First-principles data

Q: What does ωB97M-V without VV10//ωB97X-D3(BJ) give for gaseous SbCl3(OH2) (name: aquatrichloroantimony) (remark: not checked against measurements)?
A: The isotropic static electronic polarizability is 13.9 Å^3.